- Ti3Ru8Al5 (space group I4mm), Ge substitutional on Al (Ge_Al) (site 1 of 5), substitution level 1/10: GGA-PBEsol DOS near EF (about ±0.4 eV) 0.646 states/eV per atom
- Hf2WTiC4 (space group R3m), neutral Ti-on-W antisite defect (Ti_W), 32-atom supercell: v2-sregTM DOS near EF (about ±0.4 eV) 0.228 states/eV per atom
- TiZnGa (space group P63/mmc), Cd substituting for Zn, 16.7% Cd: GGA-PBEsol (remark: doubtful: the average over energy may be far from the value at the Fermi level itself, and can even change the other way) DOS near EF (about ±0.4 eV) 0.495 states/eV per atom
- Y4P3Se (space group I4/mmm), Hf substitutional on Y (Hf_Y) (next to 5 P and 1 Se), substitution level 1/16: HSE DOS near EF (about ±0.4 eV) 0.215 states/eV per atom